Computed values

According to harmonic transition-state theory on rev-vdW-DF2, the reaction Mo(NH)Cl3* → MoNCl3* + H* on Mo/N-terminated β-Mo2N(001) (remark: this method missed its lab check on barriers) has a log10 of the reverse rate coefficient in s⁻¹ per surface site at 300 °C, for unit coverages of the reacting species of 3.0.